Within HSE06, Ra3SrCa2Se3Te3 [Cm] (remark: doubtful: it includes the strain energy of another functional's geometry) is found to have a mixing energy relative to RaSrSeTe and RaCaSeTe in the R3m structure of 3.454 meV atom⁻¹.